Computed values

When the reaction AsH3(g) → AsH2* + H* (dissociative adsorption; AsH2 goes to the Al atom and H to the N atom) at two bonded surface atoms (bare Al and bare N) on clean (10-10) surface of AlN (lateral cell size 1.23 nm²) is calculated with r²SCAN+rVV10, the ΔE_ZPE for the forward barrier from the adsorbed state is -0.10 eV, the change in zero-point energy from the separated reactants to the transition state is -0.03 eV, the ZPE(adsorbed pre-reaction complex) − ZPE(separated reactants) is 0.07 eV and the zero-point correction to the reaction energy from the separated reactants to the product is 0.12 eV.
We ran optB88-vdW//rev-vdW-DF2 on Cl loss from SiCl3N(C(CH3)(NCH3))(CH3)* to give SiCl2N(C(CH3)(NCH3))(CH3)* + Cl* on the Co/Si-terminated (110) facet of CoSi2 (remark: the same calculation in rev-vdW-DF2 missed its lab check; a lower, chelated state may have been missed; the saddle is mainly another motion than the bond's breaking) and found that its E_TS − E_IS, with the adsorbed reactant as initial state is 0.47 eV.
We ran hybrid DFT (HSE06) on interstitial H atom in the vicinity of the a-La2O3/a-SiO2 interface (charge-dependent bonding (+1: 1 La + 1 O, -1: 3 La), 4.0 Å within a-La2O3 from interface 1) (remark: one site in one model) and found that its net spin moment, q = +1 is 0.00 μ_B, its length of the shortest bond formed by the H atom, with O, charge state +1 is 0.983 Å and its IAO charge of the H atom, charge state +1 is 0.35 e.
When the surface reaction HCl(ads) + O(ads) → OH(ads) + Cl(ads) on Si-terminated PtSi(011) (b < a < c setting) is calculated with optB88-vdW//rev-vdW-DF2 (remark: the same calculation in rev-vdW-DF2 missed its lab check; the surface itself rearranges), the E_TS − E_IS, with the reactants adsorbed separately as the initial state is 0.37 eV.
We ran HSE06 on r²SCAN geometries on an O vacancy with one H 2.2 Å away (charge 0; as H on metal; the missing O was bonded to 2 Ga and 1 Zn; the metals nearest to the vacant site are Ga at 1.8 Å, Ga at 2.0 Å, Zn at 2.4 Å, Ga at 3.1 Å and Ga at 3.1 Å) in a-GaZnO (Ga:Zn = 5:1) (remark: not checked against measurements; a learned potential made the glass; this form is never the stable one in HSE06) and found that its second-moment width √M_2 of the full In, Ga and H ESR hyperfine envelope is 44.5 mT, its standard deviation σ of the entire In, Ga and H hyperfine pattern in ESR after removing the nucleus with the largest contribution is 21.4 mT and its PR_spin (fraction of cell, ≈170 atoms) is 0.042.
We ran transition-state theory on RPBE//r²SCAN+rVV10 on the ligand transfer F* + SiCl3(CH3) → Cl* + SiFCl2(CH3), which hands Cl to a top La atom (originally bonded to 9 F) on LaF3(0001) (1.33 nm² cell) (remark: r2SCAN+rVV10 missed its lab check on barriers; other bonds change too; this method's largest rise lies between other states) and found that its log10 of the gas-surface reaction rate per open site in s⁻¹ at 1 Torr and 150 °C, gas phase as the initial state is -9.7, its log10 of the gas-surface reaction rate per open site in s⁻¹ at 1 Torr and 250 °C, gas phase as the initial state is -7.7 and its log10 of the gas-surface reaction rate per open site in s⁻¹ at 1 Torr and 350 °C, gas phase as the initial state is -6.3.
When cubic CdTe (F-43m, cubic) (under (110)[1-10] shear, all other stress components relaxed) is calculated with DFT (r2SCAN) (remark: not checked against measurements; approximate; only a few wavevectors were tested), the critical true stress σ_c (phonon instability occurs first) is 2.76 GPa and the shear strain (engineering) at the first loss of stability is 45.9 %.
We ran DFT (PBEsol) on interstitial C at the prismatic ⟨a⟩ edge dislocation in Ti (P63/mmc) (Burgers vector 1/3⟨11-20⟩, line along [0001], glide plane (1-100), one defect per 9.2 Å of line) (remark: the same calculation in r2SCAN missed its lab check in other metals) and found that its segregation energy to the dislocation, sign chosen so that positive means attraction is 0.16 eV.
We ran hybrid DFT (HSE06) on substitutional N on the O site in amorphous In-Zn-O (In:Zn = 5:1) (at an O site with original In–O bond lengths of 2.05, 2.09 and 2.09 Å, E_F at the CBM, referenced to ½N2 and ½O2) (remark: a learned potential made the glass; not checked against measurements, and a related check on crystals missed; one site in one model; may include the glass's own relaxation; includes a lasting rearrangement of the glass) and found that its defect formation energy, q = +1 is 4.56 eV and its defect formation energy, q = -1 is 3.89 eV.
When Zn2SnO4 (P4122) with F replacing 6.25% of the O atoms, i.e. 3.1×10²¹ F atoms per cm³ (periodic dopant array (neutral), site among 3 Zn and 1 Sn, lattice not relaxed for doping (undoped r2SCAN), site symmetry 1, without SOC) is calculated with LAK on r²SCAN geometries (remark: the same calculation in HSE06 missed its lab check; another form is close in energy, and other methods may prefer it; the Fermi level is uncertain), the Fermi energy referenced to the VBM is 3.880 eV and the blue shift of the absorption edge is 1.615 eV.
We ran DFT (r2SCAN) on the complex formed by an Y substitutional on Hf and a W substitutional on Hf in monoclinic HfO2 (charge state +1) (remark: such values missed their lab check, which had only other elements) and found that its ΔE_B(Hf 4f) w.r.t. perfect bulk (initial-state approx., 1 atom, 3.4 Å from defect center) is 0.38 eV, its initial-state Hf 4f BE shift vs. pristine bulk (one atom at 4.5 Å from the defect center, lower-valued of 2 distinct environments there) is 0.03 eV and its initial-state Hf 4f core-level shift (CLS, binding-energy scale) from pristine bulk for one atom in the shell 4.5 Å from the defect center, higher in value of the shell's 2 site classes is 0.30 eV.
We ran B3LYP-D4/C-PCM on the first TS of Si-N bond scission by the HF2⁻ ion in aqueous solution (Si(OH)3-NHSiH3 cluster model of silicon nitride) (4 further explicit waters, etchant at 1 mol/L, associative path; at this point: Si-F forms and H transfer) and found that its Si–N(leaving group) distance is 1.715 Å, its abs(ν_imag) is 154 cm^-1, its r(Si–F, forming) is 2.236 Å and its angle between the forming bond and the leaving-group bond is 79 degrees.